Task: estimate the r²SCAN+rVV10 result for BBO (BaB2O4) (space group No. 5) (window: 550 1000).
Answer: frequency of the strongest IR mode between 550 and 1000 cm⁻¹ 695 1/cm, integrated intensity of the strongest infrared band in the 550–1000 cm⁻¹ region 218 km/mol per formula unit, ΣI_IR/V (550–1000 cm⁻¹) 5.95 km/mol per Å³ and highest zone-centre vibrational wavenumber excluding the longitudinal-optical (LO) shift 1465 1/cm